LDA gives MnSb4Se7 [#12] (120-degree spiral spin configuration) (remark: doubtful) an energy difference ΔE with respect to the FM-initialised solution of -17.03 meV per Mn atom.
LDA gives Au2MnLi [#225] (tetrahedral magnetic structure) (remark: doubtful) an energy difference ΔE with respect to the FM-initialised solution of 13.87 meV per Mn atom.
PBEsol predicts that Ru2MnAs [#123] (120-degree spiral spin configuration) (remark: doubtful) has an energy difference ΔE with respect to the FM-initialised solution of 57.97 meV per Mn atom.
WC gives Ir8ReMn [#83] (↑↑↓ spin order) (remark: doubtful) an energy difference ΔE with respect to the FM-initialised solution of 13.31 meV per Mn atom.
PBEsol predicts that Sn4PtIr3Mn4 [#215] (moments aligned ↑↑↓↓) (remark: doubtful) has an energy difference ΔE with respect to the FM-initialised solution of -84.04 meV per Mn atom.
LDA predicts that SnMnSe4 [#10] (moments aligned ↑↑↓↓) (remark: doubtful) has an energy difference ΔE with respect to the FM-initialised solution of 9.150 meV per Mn atom.
r²SCAN gives MnMoAs2 [Pmn21] (spins up-up-down-down) (remark: doubtful) an energy difference ΔE with respect to the FM-initialised solution of 225.6 meV per Mn atom.
r²SCAN gives MnCoSn2 [P6/mmm] (spins 120° order) (remark: doubtful: the cell may not be fully relaxed) an energy difference ΔE with respect to the FM-initialised solution of -77.77 meV per Mn atom.
SCAN+rVV10 predicts that Ni3MnHf2 [#166] (moments aligned ↑↑↓↓) (remark: doubtful) has an energy difference ΔE with respect to the FM-initialised solution of 138.8 meV per Mn atom.
HSE06 predicts that Zn3MnTe4 [#160] (120-degree spiral spin configuration) (remark: doubtful: the k-mesh, or the interpolation on it, may be too coarse) has an energy difference ΔE with respect to the FM-initialised solution of -7.199 meV per Mn atom.
r²SCAN gives FeB-type MnB [Pnma] (spins up-up-down-down) (remark: doubtful: it includes the strain energy of another functional's geometry) an energy difference ΔE with respect to the FM-initialised solution of 133.9 meV per Mn atom.
PBEsol predicts that SnMnCu2 [#225] (tetrahedral magnetic structure) (remark: doubtful) has an energy difference ΔE with respect to the FM-initialised solution of 55.60 meV per Mn atom.
r²SCAN gives Mn4NbZr [#216] (moments aligned ↑↑↓↓) (remark: doubtful) an energy difference ΔE with respect to the FM-initialised solution of -72.11 meV per Mn atom.
HSE06 gives GaIr2Mn2Ti2Si [#21] (↑↑↓ spin order) (remark: doubtful: it includes the strain energy of another functional's geometry) an energy difference ΔE with respect to the FM-initialised solution of -75.01 meV per Mn atom.
r²SCAN gives MnZrGe [#189] (↑↑↓ spin order) (remark: doubtful) an energy difference ΔE with respect to the FM-initialised solution of 201.6 meV per Mn atom.
HSEsol predicts that MnYC2 [#63] (moments aligned ↑↑↓↓) (remark: doubtful: it includes the strain energy of another functional's geometry) has an energy difference ΔE with respect to the FM-initialised solution of 142.1 meV per Mn atom.